| crystal | symmetry | functional | V/N [A^3/atom] |
|---|---|---|---|
| Co3(P2O7)2 | P21/c | r2SCAN+U | 12 |